{"compound": "trigonal AlCo2Si2", "space_group": "P-3m1, trigonal", "method": "DFT-PBE", "volume per atom [A^3/atom]": 12}
{"compound": "trigonal ordered PtSe0.25S1.75", "space_group": "P3m1, trigonal", "method": "PBE+D3(BJ)", "volume per atom [A^3/atom]": 18}